{"formula": "NaOH", "sg": "P4mm", "xc": "r2SCAN+D3", "calculated density [g/cm^3]": 2.16, "decomposition energy ΔEd (compound minus competing phases) [meV atom⁻¹]": 91, "observed": "NaOH (Cmcm): density = 2.03 g/cm³"}
{"formula": "orthorhombic SiC (silicon carbide)", "sg": "Pbam", "xc": "DFT (PBE)", "calculated density [g/cm^3]": 3.11, "decomposition energy ΔEd (compound minus competing phases) [meV atom⁻¹]": 54, "cohesive energy per atom [eV/atom]": 6.36, "observed": "SiC (α, P63mc): density = 3.2 g/cm³ (ceramic, sintered); SiC (β (cubic), F-43m): cohesive energy = 6.34 eV per atom"}